crystal & system & theory & remark & quadrupole coupling C_Q of ¹⁷O [MHz] \\
\hline
InGaZnO4 in the amorphous state & O atom (bonded to 1 Ga and 3 Zn; 2.73 Å from the defect) at an O vacancy holding one H (charge -1; as H on metal; the missing O was bonded to 2 In and 2 Zn; nearest metals In at 2.0 Å, Zn at 2.0 Å, In at 2.5 Å, Zn at 2.8 Å and Ga at 3.6 Å) & HSE06 on r2SCAN geometries & such values missed their lab check; a learned potential made the glass; it may ionize in a larger cell; metals trap two of the electrons, and in HSE06 such forms are almost never as stable as charge +1 & 3.70 \\